Simulation summary

ZnO, Te replacing O ($\mathrm{Te_{O}}$), spin-polarized, total moment 0 μB at charge state +4 and 1 μB at charge state +3, not the lowest-energy structure but a metastable one at charge state +3 by r2SCAN (remark: the same atoms are lower as another defect; one charge is never the lowest (negative U); an unsure charge correction; one charge would lose its carrier to a band; this method missed its lab check) => (4+/3+) defect level above the top of the valence band -0.60 eV, (4+/3+) defect level below the bottom of the conduction band 1.86 eV
the reaction HI* → H* + I* on Rh(111) precovered with 1.9 (MeCp) per nm², 1.57 nm² cell by harmonic transition-state theory on r2SCAN+rVV10//rev-vdW-DF2 (remark: the same calculation in rev-vdW-DF2 missed its lab check on clean surfaces' barriers; any barrier to entering the layer is left out; the saddle is mainly another motion than the bond's breaking; the slab's lower magnetic state isn't used) => decadic logarithm of the reactive sticking coefficient at 300 °C in the absence of blocking by the layer 0.0
SiMe3Cl adsorbed on GaN(0001), with H on three in four of the top Ga atoms, coverage 0.95 per nm², reacted: split into SiC3H9 (on H) and Cl (on Ga), 1 Si-Cl bond opened by RPBE-D3//r2SCAN+rVV10 (remark: not checked against measurements; the slab has an unscreened polarization field; other products may be lower) => adsorption energy of the reacted state relative to the gas-phase molecule (negative if exothermic) -1.15 eV
MgF$_{2}$(110) surface, reaction Mg* + 2 F* + PEt3(g) → Mg vacancy + MgF2(PEt3)(g) at a top Mg atom (originally bonded to 5 F), 1.58 nm² supercell by HSE06-D3(BJ)//r2SCAN+rVV10 (remark: not checked against measurements) => overall reaction energy per atom removed 4.69 eV